{"compound": "O6 Sc1 Y3", "space_group": "R-3, #148", "system": "n-type conduction", "method": "r2SCAN+SOC", "S at carrier concentration 1e+18 cm⁻³ and T = 900 K [μV K⁻¹]": -706, "S at carrier concentration 1e+19 cm⁻³ and T = 900 K [μV K⁻¹]": -509, "S at carrier concentration 1e+20 cm⁻³ and T = 900 K [μV K⁻¹]": -321, "S at carrier concentration 1e+21 cm⁻³ and T = 900 K [μV K⁻¹]": -174}
{"compound": "niggliite (PtSn)", "method": "r2SCAN", "phonon energy ħω below which 50% of the resistivity ρ(77 K) arises [meV]": 8.4}
{"compound": "TiSn2O4", "space_group": "P42/mbc", "method": "r2SCAN", "average vibrational frequency of the titanium atoms [cm-1]": 284, "average vibrational frequency of the tin atoms [cm-1]": 129, "average vibrational frequency of the oxygen atoms [cm-1]": 400}
{"compound": "ordered PtSe0.5S1.5", "space_group": "C2/m, #12", "system": "p-type conduction", "method": "r2SCAN+SOC", "remark": "The undoped crystal's own electrons and holes change the coefficient by 10 μV/K or more up to 10¹⁹ per cm³ at 900 K, and the second set's often at heavier doping and lower temperature too. Those values, of which some even have their sign reversed, hang on the gap, and on giving electrons and holes the same relaxation time. r2SCAN usually makes a gap too narrow. HSE06 gives these bands a gap of 1.45 eV", "S at carrier concentration 1e+18 cm⁻³ and T = 300 K [μV K⁻¹]": 679, "S at carrier concentration 1e+19 cm⁻³ and T = 300 K [μV K⁻¹]": 481, "S at carrier concentration 1e+20 cm⁻³ and T = 300 K [μV K⁻¹]": 286, "S at carrier concentration 1e+21 cm⁻³ and T = 300 K [μV K⁻¹]": 100}